Computed values

Task: estimate the rev-vdW-DF2 result for Ta(CH3)2(NH2)Cl2 adsorbed on N-terminated ε-TaN(10-11) (remark: a bond is so stretched that an adsorbate may be little more than its pieces; some starts fell apart, so it may be short-lived).
Answer: adsorbate-induced work function change, one adsorbate per 1.12 nm² 0.40 eV

Q: What does rev-vdW-DF2 give for Al(CH3CH(CH2)CH3)Cl bound to the Al termination of NiAl(100)?
A: The adsorbate-induced work function change, one adsorbate per 1.0 nm² is -0.04 eV and the highest-frequency harmonic mode of the adsorbate is 2998 cm^-1.